Simulation summary

crystal  space group  case  functional  remark  result
tetragonal CdPb3O4  P4mm, no. 99  -  PBE+D3  -  hole effective mass (harmonic mean over directions) 0.933 m_e
monoclinic Sc2GaN3  C2/m, no. 12  under uniaxial strain of -3% in the [100] direction, other dimensions fixed  GGA-PBE  -  hole effective mass (harmonic mean over directions) 0.537 m_e; energy relative to the unstrained structure 13.56 meV atom⁻¹; axial stress under uniaxial loading (tensile positive) -13.21 GPa
trigonal GeSi5C6  P3m1, no. 156  -  GGA-PBEsol  -  hole effective mass (harmonic mean over directions) 0.613 m_e
Li3TaSe2Te2  Cmm2  -  GGA-PBEsol  -  hole effective mass (harmonic mean over directions) 1.097 m_e; arithmetic mean of the Voigt and Reuss shear moduli 4.54 GPa; VRH Young's modulus 11.70 GPa; ν_H 0.289; v_L (polycrystal) 1.960 km s⁻¹
monoclinic Al4PAs2Sb  Cm, no. 8  -  r²SCAN  -  hole effective mass (harmonic mean over directions) 0.269 m_e
rhombohedral SnSi7C8  R3m, no. 160  ε_[0001] = -1%, uniaxial  GGA-PBE  doubtful: the gap is so narrow that the bands may be inverted  hole effective mass (harmonic mean over directions) 0.628 m_e
tetragonal Ga4P2AsSb  I-4, no. 82  (110)-plane biaxial strain: +0.8%  GGA-PBEsol  -  hole effective mass (harmonic mean over directions) 0.118 m_e; energy relative to the unstrained structure 1.229 meV atom⁻¹; mean biaxial stress (tension positive) 1.201 GPa
monoclinic ZrGeSi2O8  C2/m, no. 12  (001)-plane biaxial strain: +0.8%  GGA-PBE  -  hole effective mass (harmonic mean over directions) 1.546 m_e
monoclinic Hf2ZrGeSi2N8  C2, no. 5  ε_[010] = +1%, uniaxial  vdW-DF-cx  doubtful  hole effective mass (harmonic mean over directions) 1.412 m_e
rhombohedral Cd2Zn3S5  R3m, no. 160  (11-20)-plane biaxial strain: -3%  WC  -  hole effective mass (harmonic mean over directions) 0.452 m_e; energy relative to the unstrained structure 12.35 meV atom⁻¹; mean biaxial stress (tension positive) -2.945 GPa
Ba4HfZrPb2O12  P4/mmm  -  r²SCAN  doubtful  hole effective mass (harmonic mean over directions) 0.890 m_e
hexagonal PbSi2C3  P63mc, no. 186  -  GGA-PBEsol  -  hole effective mass (harmonic mean over directions) 0.503 m_e